First-principles data

We ran r2SCAN+rVV10 on isobutene adsorbed on bare Cu(111) (associative (non-dissociative) adsorption at 1.14 nm⁻²) and found that its net Bader charge of the adsorbate is 0.03 e and its adsorption-induced work function change is -1.02 eV. When ZnEt2 adsorbed on a free monolayer of MoS2, with one top S in 16 missing (associative (non-dissociative) adsorption at 0.72 nm⁻²) is calculated with r2SCAN+rVV10, the net Bader charge of the adsorbate is 0.01 e and the VL shift upon adsorption is -0.02 eV. When (CH₃)₃CNH₂ on the (111) surface of rhodium precovered with 7.9 NH species per nm² (slab area 1.01 × 10⁻¹⁴ cm² per cell) is calculated with rev-vdW-DF2, the net Bader charge of the adsorbate is 0.02 e, the work function change upon adsorption, ΔΦ is -0.46 eV and the harmonic ν_max of the adsorbate is 3431 cm^-1. We ran rev-vdW-DF2 on SiBr₂N(CH₃)₂ on the Si-terminated (110) surface of Mo₃Si and found that its net Bader charge of the adsorbate is -0.56 e, its work function change upon adsorption at one adsorbate per 1.35 nm² is -0.21 eV and its harmonic ν_max of the adsorbate is 3023 cm^-1.